SnGe$_2$W$_3$O$_{15}$ (space group Cm, no. 8) was studied in PBEsol (remark: doubtful: the cell and its end members may not have kept one structure), where its energy of mixing ΔE$_{mix}$ (reference states: SnWO$_5$ and GeWO$_5$, both in space group Cm) equals -2.949 meV/atom.